First-principles data

Mo at the Σ5 (310)[001] symmetric tilt grain boundary in fcc Rh, substituting for Rh, 4.38 solute atoms per nm² / PBEsol + Landauer transport (remark: the same calculation in r2SCAN missed its lab check on pure metals' clean boundaries; may not be converged) / impurity-induced excess boundary resistance (resistance × area) 0.127 fΩ m² / RA 0.670 fΩ m² / mean electron reflectivity 61.1 % / Landauer–Büttiker conductance per unit area 0.9126 ×10¹⁵ S/m²
bare Mo(110), MoCl5 adsorbed on a full inhibitor layer of acetone (bound by acetone → C3H5O* + ½ H2; 4.6 per nm²), 1.54 nm² cell / transition-state theory on rev-vdW-DF2//r2SCAN+rVV10 (remark: not checked against measurements; each molecule is taken to wait as the bound ion; the adsorbed precursor is ionized, so this holds only at about one per cell; with estimated vibrations) / Arrhenius activation energy of molecular desorption at 400 °C 1.30 eV / lg(k$_{des}$/s⁻¹), molecular desorption, T = 250 °C 4.2 / lg(k$_{des}$/s⁻¹), molecular desorption, T = 400 °C 7.1 / lg(k$_{des}$/s⁻¹), molecular desorption, T = 550 °C 8.8
α-cristobalite SiO$_2$(101) surface with 4.9 single silanol groups per nm², band of the bend of OH bonded to two Hf (the higher in wavenumber of 2 such; one mode per cell) at the reacting site after the step Hf-O-H* + HfCl4 → Hf-O-HfCl3* + HCl (earlier: HfCl4 binds at O-H and loses Cl as HCl, then H2O replaces the grafted group's Cl with OH, releasing HCl (three times)), 1.6 nm² cell / r2SCAN+rVV10 (remark: such values missed their lab check in r2SCAN+rVV10; the product may have lower forms) / harmonic vibrational frequency 791 cm⁻¹
amorphous InGaZnO4 of low density (4.75 g/cm³), Zn atom (neighbours O at 1.96, 1.96 and 2.15 Å; H at 1.73 Å; nearest metal Zn at 2.63 Å; 1.73 Å from the defect) at an O vacancy holding one H (charge +1; as H on metal; the missing O was bonded to 2 In and 1 Ga; nearest metals Ga at 1.9 Å, In at 2.4 Å, In at 2.9 Å, Zn at 3.3 Å and Zn at 4.0 Å) / r2SCAN (remark: such values missed their lab check; a learned potential made the glass) / ⁶⁷Zn NMR quadrupolar coupling parameter C_Q 20.5 MHz / quadrupolar asymmetry 0.76